{"compound": "lanthanum-doped AlN, rocksalt phase, doping level 8.33% of cation sites", "system": "cell and ions relaxed to zero stress, single Al44La4N48 SQS cell", "method": "r2SCAN+rVV10", "effective coordination number (ECN) of Al": 5.2, "average bond length of Al [Å]": 2.010, "effective coordination number (ECN) of La": 6.3, "average bond length of La [Å]": 2.424, "effective coordination number (ECN) of N": 4.9, "average bond length of N [Å]": 2.013}
{"compound": "(Al, Ta) co-doped rutile TiO2 with 1 Al and 1 Ta on Ti sites in 8 formula units", "system": "most stable configuration found, (101)-oriented film pseudomorphic on MoO2, P1 symmetry", "method": "r2SCAN+rVV10", "remark": "not checked against measurements; for one orientation of the dopants", "ECN of Al": 5.7, "max. Al displacement from ideal site [Å]": 0.02, "average Ta bond length [Å]": 1.985, "minimum bond length around Ta [Å]": 1.940, "ECN of Ta": 5.7, "max. Ta displacement from ideal site [Å]": 0.12}
{"compound": "Al-substituted polar orthorhombic ZrO2 with Al on 6.25% of cation sites and 1.56% of the O sites vacant to compensate it", "system": "(001) film, -3% biaxial strain, one Zr30Al2O63 SQS", "method": "r2SCAN+rVV10", "effective coordination number (ECN) of Al": 5.3, "average bond length of Al [Å]": 1.904, "effective coordination number (ECN) of Zr": 6.7, "average bond length of Zr [Å]": 2.120, "effective coordination number (ECN) of O": 3.3, "average bond length of O [Å]": 2.102}
{"compound": "layered hexagonal AlN (constrained planar) with 16.7% of the cations replaced by Sc in complete columns along the c axis", "system": "supercell of Al40Sc8N48, σij = 0 for all components", "method": "r2SCAN+rVV10", "effective coordination number (ECN) of Al": 4.5, "average bond length of Al [Å]": 1.956, "effective coordination number (ECN) of Sc": 5.0, "average bond length of Sc [Å]": 2.095, "effective coordination number (ECN) of N": 4.5, "average bond length of N [Å]": 1.975}